Simulation summary

formula & space group & system & functional & remark & E$_{bind}$ (> 0 attractive, < 0 repulsive) [eV] \\
\hline
ruthenium & P6_3/mmc, no. 194 & interstitial H paired with F sitting off-centre in the Ru vacancy, 96-site supercell, F–H distance 2.05 Å, no shared host neighbors, F coordinated by 3 Ru and H by 3 Ru & PBEsol on rescaled r2SCAN geometries & not checked against measurements; may include binding to the vacancy beside F; the interaction reaches far, so further shells and periodic images may matter & 0.433 \\
molybdenum (Mo) & Im$\bar{3}$m, #229 & pair of hydrogen interstitials, 108-site supercell, 2.20 Å apart, sharing 2 host neighbours, each H beside 4 Mo & r2SCAN & not checked against measurements & 0.021 \\
cobalt (Co) & Fm$\bar{3}$m, #225 & interstitial C paired with interstitial O, 108-site supercell, 3.70 Å apart, sharing 1 host neighbour, C beside 6 Co, O beside 6 Co & r2SCAN & not checked against measurements; r2SCAN overstates cobalt's moment & -0.006 \\